Computed values

Calculations on the dissociation of adsorbed CH3O into adsorbed HCHO and H on Ru(10-11) with rev-vdW-DF2 (remark: this method missed its lab check) yield a transition-state energy relative to the adsorbed reactant of 0.73 eV. With rev-vdW-DF2, we obtain for the dissociation of adsorbed MoHOCl2 into adsorbed MoOCl2 and H on Mo(110) (remark: this method missed its lab check; a pose with a barely broken bond is lower; only an estimate, as no saddle converged) a transition-state energy relative to the adsorbed reactant of 0.08 eV.